Simulation summary

crystal  symmetry  system  functional  remark  result  measured
In2BiSbSe4  P2/m  (001) biaxial strain, ε = +1.6%  PET-OMAD-S (machine-learned potential)  -  energy relative to the unstrained structure 1.441 meV per atom; average in-plane normal stress (+ tensile, − compressive) 0.557 GPa  -
ScGaAl2N4  Cmmm  P = 12 GPa  TASK  -  calculated E_g^dir 3.195 eV  -
pyrite-type stannic oxide  -  -  LAK  -  calculated E_g 1.74 eV  SnO2 (rutile, P42/mnm): band gap 3.59 eV (direct forbidden)
Al2GaAs3  R3  -  r2SCAN  -  volume per atom 22.9 Å3/atom  -
BaPt4Cd  F-43m  (001) biaxial strain, ε = +2%  r2SCAN-L  -  DOS near E_F (about ±0.2 eV) 0.747 states/eV per atom; energy relative to the unstrained structure 6.971 meV per atom; average in-plane normal stress (+ tensile, − compressive) 2.711 GPa  -
Cu2Lu2STe3  C2  -  MACE-MPA-0 (machine-learned potential)  -  lowest ω_opt(Γ) (< 0 if imaginary) 47.12 cm-1  -
PbSn2S2Se  Cmc21  -  LDA  -  volume per atom 24.9 Å3/atom  -
Ta2NbWRu2  Cmmm  -1.5% uniaxial strain along [001]  PBEsol  -  lowest ω_opt(Γ) (< 0 if imaginary) 101.5 cm-1  -
IrPt3Si8  Pm-3m  -  HSE06  without LO-TO splitting  ω_max(Γ) 434 cm-1  -
PrOF  P4/nmm  -  PBEsol  -  lowest ω_opt(Γ) (< 0 if imaginary) 95.10 cm-1  -
CoPtSi2  Pmc21  -  r2SCAN+rVV10  -  DOS near E_F (about ±0.2 eV) 0.189 states/eV per atom  -
W2IrRu  I4/mmm  -  HSE06  -  bulk modulus B 358 GPa  -
Ge3Se  Cmcm  -  r2SCAN  -  volume per atom 20.6 Å3/atom  -
Ta2Fe3Ni  R-3m  -  PBEsol  -  total magnetic moment per atom 0.49 Bohr magnetons per atom  -
CrCoNi2  P4/mmm  using the CrCoPt2 cell parameters  HSE06  -  DOS near E_F (about ±0.2 eV) 0.443 states/eV per atom; spin polarization near E_F -26.56 %; max. atomic spin moment m_s 3.650 Bohr magnetons  -
aluminum oxide chloride (AlOCl)  Pmmn  -  HSE06+D3(BJ)  -  largest normal-mode wavenumber at the simulation cell's Brillouin-zone center 831.3 cm-1  -
Cu3AsSe4  P-43m  at 1 GPa  LDA  -  volume per atom 20.5 Å3/atom  -
RhCu2In  I-4m2  on the lattice of RhZn2In  PBEsol  -  DOS near E_F (about ±0.2 eV) 0.503 states/eV per atom; Fermi-surface average of v_F 5.593 10⁵ m/s; orientationally averaged unscreened plasma frequency 5.497 eV; in-plane Drude plasma frequency 4.864 eV; Drude ħω_p (c-axis component) 6.581 eV; bulk resistivity × MFP, directional mean 10.01 10⁻¹⁶ Ω m²  -
ZnBeSe2  I-42d  +4.5% shear strain between [110] and [001]  DD-r2SCANH  -  calculated E_g^dir 3.923 eV  -
ordered Si0.5Ge0.3Sn0.2  R3m  P = 4 GPa  PBEsol  without LO-TO splitting  ω_max(Γ) 489 cm-1  -
LiCuAl2O4  R-3m  m/n superlattice, m = 1, n = 1  rSCAN  doubtful: it includes the strain energy of another functional's geometry  enthalpy of formation -2.58 eV atom⁻¹  -
CsRbCaCl4  I4mm  ε_biax = +2.4% in the (001) plane, all other strains zero  r2SCAN  -  energy relative to the unstrained structure 5.861 meV per atom; average in-plane normal stress (+ tensile, − compressive) 1.053 GPa  -
Al2S2Se  Imm2  -  HLE16  -  ⟨ε_∞⟩ 4.213; orientationally averaged refractive index in the long-wavelength limit 2.053  -
scandium digermanide (ScGe2)  Cmcm  (001) biaxial strain, ε = -1%  HSE06  without LO-TO splitting  ω_max(Γ) 286 cm-1  -